Computed values

Compound  Symmetry  Functional  Density of states within about 0.2 eV of the Fermi level [states/eV per atom]  Mean Fermi velocity [10⁵ m/s]
tetragonal ZnAgYLa  P4mm  EV93  1.001  2.596